Calculated properties

compound	functional	remark	energy barrier measured from the isolated adsorbed reactants [eV]
the reaction Al(CH3CH(CH2)CH3)* + H* → Al* + CH3CH(CH3)CH3* on Al-terminated θ-CuAl2(001)	rev-vdW-DF2	this method missed its lab check; a lower minimum lies just before the saddle	1.31
CH2C(C)C* + O* → CHC(C)C* + OH* step on the (10-15) surface of Ru	RPBE//rev-vdW-DF2	-	2.08
MoO2(C2H5)I* + H* → MoO2I* + C2H6* step on the (110) surface of Mo	rev-vdW-DF2	this method missed its lab check; only an estimate, as no saddle converged	0.92
surface reaction Mo(NH2)F(ads) + H(ads) → Mo(NH2)(ads) + HF(ads) on Mo/N-terminated β-Mo2N(001)	rev-vdW-DF2	this method missed its lab check; the saddle is only one stage's, and another may be higher; DFT didn't follow the whole path	2.28